hybrid DFT (HSE06) run on magnesium monoxide (MgO), point defect B_O, net charge +3, off-centre B in the optimised geometry, akin to an interstitial with an adjacent vacancy finished: distance from B to O (the 3 nearest O among the neighbors of B and of its starting site) = 1.51 Å, stretching force constant between B and O (the 3 nearest O among the neighbors of B and of its starting site) = 9.4 eV/Å², distance from B to Mg (the 3 nearest Mg among the neighbors of B and of its starting site) = 2.13 Å, stretching force constant between B and Mg (the 3 nearest Mg among the neighbors of B and of its starting site) = 8.7 eV/Å², distance from B to Mg (the 4th nearest Mg among the neighbors of B and of its starting site) = 2.15 Å, stretching force constant between B and Mg (the 4th nearest Mg among the neighbors of B and of its starting site) = 8.5 eV/Å²